First-principles data

rev-vdW-DF2 gives inward hopping of F at the Si termination of CoSi2(111) (10.1 F/nm² adlayer (5/cell), weakest-bound atom, subsurface ≤ 2.58 Å deep → 2.58–5.16 Å deep, most stable site of each range, rest on the surface) (remark: not checked against measurements; the thin clean slab is slightly more stable with its upper planes slid; a whole plane shifted sideways, so it may depend on the slab's size; metastable, as a structure with a displaced host atom lies lower) an overall barrier (without zero-point energy) of 0.50 eV, a zero-point correction to the barrier of -0.01 eV and a rate prefactor (300 °C) of 4.5e+12 s⁻¹.
r2SCAN+rVV10 predicts that the reaction H* + H* → H2(g) (recombinative desorption) at two neighbouring top atoms (Ga-H and Ga-H) on H-covered GaN(0001), with one Si atom in the nearest like top site that isn't bonded to the site (H coverage of 3/4 monolayer, surface supercell of 1.05 nm²) (remark: this method missed its lab check on barriers; its electronic state is in doubt) has an overall barrier (largest rise from any state to a later one, desorption included) of 2.24 eV.